Computed values

1. the gas-phase dissociative ionization e⁻ + SiCl3(NHtBu) → SiCl3 + NHtBu⁺ (rearranged) + 2 e⁻: PBE0-D3(BJ)//ωB97X-D3(BJ) (remark: not checked against measurements) thermochemical threshold energy at 0 K 9.22 eV
2. dissociative ionization of gaseous InFBr into InBr + F⁺ + 2 e⁻ by electron impact: CCSD(T)//ωB97X-D3(BJ) (remark: not checked against measurements) thermochemical threshold energy at 0 K 20.05 eV
3. gas-phase dissociative ionization e⁻ + In(C5Me5)Me2 → In(C5Me5)Me + CH3⁺ + 2 e⁻: r2SCAN-D4//ωB97X-D3(BJ) (remark: not checked against measurements) thermochemical threshold energy at 0 K 12.30 eV
4. AlBrI⁺ formation from gas-phase AlBr2I (e⁻ + AlBr2I → AlBrI⁺ + Br + 2e⁻): ωB97M-V//ωB97X-D3(BJ) (remark: not checked against measurements) thermochemical threshold energy at 0 K 11.44 eV
5. gas-phase dissociative ionization e⁻ + SnCl3(dmae) → SnCl3⁺ + dmae + 2 e⁻, dmae: 2-dimethylaminoethoxo: r2SCAN-D4//ωB97X-D3(BJ) (remark: not checked against measurements) thermochemical threshold energy at 0 K 12.07 eV
6. the gas-phase dissociative ionization e⁻ + CF3OCF3 → CF3OCF2⁺ + F + 2 e⁻, parent molecule: bis(trifluoromethyl) ether: PBE0-D3(BJ)//ωB97X-D3(BJ) thermochemical threshold energy at 0 K 13.37 eV
7. dissociative electron capture by gaseous Ir(O)H2 to give IrH2⁻ and atomic oxygen: B2GP-PLYP-D3(BJ)//ωB97X-D3(BJ) (remark: not checked against measurements; a ground state's spin is unsure) thermochemical threshold energy at 0 K 3.67 eV
8. gas-phase dissociative ionization e⁻ + InF3(NCMe) → InF2(NCMe) + F⁺ + 2 e⁻, NCMe: acetonitrile: ωB97M-V//ωB97X-D3(BJ) (remark: not checked against measurements) thermochemical threshold energy at 0 K 22.21 eV
9. IrO2⁺ formation from gas-phase IrO2Cl (e⁻ + IrO2Cl → IrO2⁺ + Cl + 2e⁻): r2SCAN-D4//ωB97X-D3(BJ) (remark: not checked against measurements) thermochemical threshold energy at 0 K 14.17 eV
10. gas-phase dissociative ionization e⁻ + IrCp(OH2) → Ir(OH2)⁺ + Cp + 2 e⁻: r2SCAN-D4//ωB97X-D3(BJ) (remark: not checked against measurements; includes a large, rough spin-orbit shift; a ground state's spin is unsure) thermochemical threshold energy at 0 K 11.03 eV
11. the gas-phase dissociative ionization e⁻ + MoMe → Mo + CH3⁺ + 2 e⁻: PBE0-D3(BJ)//ωB97X-D3(BJ) (remark: not checked against measurements) thermochemical threshold energy at 0 K 12.04 eV
12. dissociative electron capture by gaseous MoF2Cl4 to give MoFCl4⁻ and atomic fluorine: ωB97M-V//ωB97X-D3(BJ) (remark: not checked against measurements; far from the other functionals) thermochemical threshold energy at 0 K -1.60 eV